harmonic transition-state theory on r²SCAN+rVV10//rev-vdW-DF2 run on Langmuir–Hinshelwood step cyclo[C(CH)CHCHCHCHCH](a) + O(a) → cyclo[C(C)CHCHCHCHCH](a) + OH(a) over Mo(110) (remark: the same calculation in rev-vdW-DF2 missed its lab check on barriers) finished: log10 of the forward rate constant in s⁻¹ (200 °C, per site at unit coverages) = -0.5, log10 of the forward rate constant in s⁻¹ (300 °C, per site at unit coverages) = 1.9, log10 of the forward rate constant in s⁻¹ (400 °C, per site at unit coverages) = 3.6, log10 of the backward rate constant in s⁻¹ (300 °C, per site at unit coverages) = 9.4
harmonic transition-state theory on RPBE//rev-vdW-DF2 run on the reaction CH2C(C)CH* → CH2CC* + CH* on Ru(0001) precovered with 3.9 CN per nm², 1.02 nm² cell finished: log10 of the forward rate constant in s⁻¹ (200 °C) = 8.3, log10 of the forward rate constant in s⁻¹ (300 °C) = 9.2, log10 of the forward rate constant in s⁻¹ (400 °C) = 9.9